DFT results

* TlCrMoF₆ [#15]: r²SCAN+U shifted to the HSE06 gap refractive index at long wavelengths 1.56, electronic permittivity 2.44, refractive index at 589 nm 1.58, birefringence at long wavelengths 0.017, birefringence at 589 nm 0.017, Abbe number 46
* Bi₂Sn₄Se₇ [#12]: r²SCAN+rVV10 field gradient Vzz (Bi) 4.79 ×10²¹ V/m², field gradient's asymmetry (Bi) 0.21, quadrupole coupling size (Bi) 48.9 MHz, highest NQR line (Bi) 8.12 MHz
* Ca₂MgCu₄Si₃ [#115]: r²SCAN states at the Fermi level per eV per atom of its element (Ca 3d) 0.43, states at the Fermi level per eV per atom of its element (Cu 3d) 0.12, states at the Fermi level per eV per atom of its element (Si 3p) 0.50
* Mg₆Pd₂Bi [#71]: r²SCAN formation energy -0.36 eV/atom
* Sr₄ZnGa [#123]: r²SCAN+rVV10 plasma frequency 2.99 eV, rms Fermi velocity 4.46 ×10⁵ m/s, resistivity times mean free path 27.5 ×10⁻¹⁶ Ω m², lowest plasma frequency 1.99 eV, highest plasma frequency 3.38 eV, resistivity times mean free path along best axis 22.3 ×10⁻¹⁶ Ω m²
* Y₅Sb₄Te [#139]: r²SCAN+rVV10 reflectance (450 nm) 37 %, reflectance (550 nm) 38 %, reflectance (633 nm) 38 %, reflectance (650 nm) 38 %
* ZnGaCl₄ [#2]: r²SCAN+rVV10 shifted to the HSE06 gap refractive index at long wavelengths 1.83, electronic permittivity 3.34, refractive index at 589 nm 1.87, birefringence at long wavelengths 0.062, birefringence at 589 nm 0.076, Abbe number 28
* La₂CuAl [#11]: r²SCAN states at the Fermi level 0.52 per eV per atom
* C16H20Cu2MgN2O22 [P-1]: r²SCAN+rVV10 elastic constant (C11) 41.0 GPa, elastic constant (C12) 21.3 GPa, elastic constant (C13) 16.5 GPa, elastic constant (C22) 41.4 GPa, elastic constant (C23) 25.4 GPa, elastic constant (C33) 64.6 GPa
* KCeAgSe₃ [#11]: r²SCAN+rVV10 mean Bader basin volume (K) 21.7 Å³, mean Bader basin volume (Ag) 20.1 Å³, mean Bader basin volume (Ce) 19.4 Å³, mean Bader basin volume (Se) 36.0 Å³
* GaSnSe [#166]: r²SCAN+rVV10 nearest neighbours (Ga–Se) 2.55 Å, nearest neighbours (Ga–Sn) 2.62 Å
* CeYSe₃ [#63]: r²SCAN+rVV10 other spins edge below the valence band top 0.51 eV, other spins edge above the conduction band bottom 0.11 eV
* PaP2 [P4/nmm]: r²SCAN mean interband ε2 from 800 to 2500 nm 17
* AcPuO₅ [#71]: r²SCAN+U formation energy -2.86 eV/atom
* TmAl [#57]: r²SCAN plasma frequency 2.46 eV, rms Fermi velocity 2.88 ×10⁵ m/s, resistivity times mean free path 25.8 ×10⁻¹⁶ Ω m², lowest plasma frequency 1.88 eV, highest plasma frequency 3.10 eV, resistivity times mean free path along best axis 17.0 ×10⁻¹⁶ Ω m²
* RbFeOsO₆ [#149]: r²SCAN+U Curie Weiss temperature -38 K